AM05 gives Rb4Ge(P2Se6)2 in #29 (remark: it relaxed far from the starting structure) an E_f of -0.56 eV per atom.
G0W0 from r2SCAN predicts that Na2Be4(B2O5)(BO3)2 in P1 (on the r2SCAN structure) has a theoretical lowest direct bandgap of 8.56 eV.